Computed values

crystal, case, method, remark, result
V_O–S complex near the o-Hf0.5Zr0.5O2(100)/a-SiO2 interface, within orthorhombic-phase Hf0.5Zr0.5O2 at a distance of 0.3 Å from interface 1, HISS, one site in one model; not checked against measurements, "passivation reaction energy (negative if exothermic) exchanging atoms with orthorhombic S8 (Fermi level at mid-gap of orthorhombic Hf0.5Zr0.5O2) 1.42 eV; passivation reaction energy (negative if exothermic) from H2S, releasing H2 (Fermi level at mid-gap of orthorhombic Hf0.5Zr0.5O2) 1.92 eV"
SiO2 on biaxially strained Si0.75Ge0.25(001) (in-plane lattice constant of Si), "Si dangling bond (backed by two Si and one Ge, a centre of the Pb family) with added S near the interface, 0.9 Å from interface 1 on the Si0.75Ge0.25 side", r2SCAN, "one site in one model; the site was built around H, so may be tight; a lower structure may be missing; not checked against measurements", "passivation reaction energy (negative if exothermic) exchanging atoms with orthorhombic S8 (Fermi level at mid-gap of Si0.75Ge0.25) -0.96 eV; passivation reaction energy (negative if exothermic) from H2S, releasing H2 (Fermi level at mid-gap of Si0.75Ge0.25) -0.68 eV"
an O vacancy with added S near the interface of amorphous SiO2 on amorphous InGaZnO4, 5.6 Å into the amorphous SiO2 from interface 1, HISS, one site in one model; a lower state of another sort isn't counted; not checked against measurements, "passivation reaction energy (negative if exothermic) exchanging atoms with orthorhombic S8 (Fermi level at mid-gap of amorphous InGaZnO4) 1.37 eV; passivation reaction energy (negative if exothermic) from H2S, releasing H2 (Fermi level at mid-gap of amorphous InGaZnO4) 1.87 eV"
O vacancy with added S near the amorphous ZrO2/amorphous Al2O3 interface, at a depth of 0.1 Å in amorphous Al2O3 from interface 1, HSE06, one site in one model; includes a wider rearrangement of the stack; a lower structure may be missing; not checked against measurements, "passivation reaction energy (negative if exothermic) exchanging atoms with orthorhombic S8 (Fermi level at mid-gap of amorphous ZrO2) 0.92 eV; passivation reaction energy (negative if exothermic) from H2S, releasing H2 (Fermi level at mid-gap of amorphous ZrO2) 1.34 eV"